Computed values

According to r2SCAN+rVV10 with HSE06 band edges, Bi4Si3O12(110) deposited on InP(110) has a valence band offset ΔE_v (positive if lower in InP) of -1.51 eV and a conduction band offset ΔE_c (positive if lower in InP) of 1.95 eV. At the r2SCAN+rVV10 with HSE06 band edges level, CdF2(110) deposited on cubic CuI(110) shows a valence band offset ΔE_v (positive if lower in CuI) of -4.25 eV and a conduction band offset ΔE_c (positive if lower in CuI) of -1.58 eV.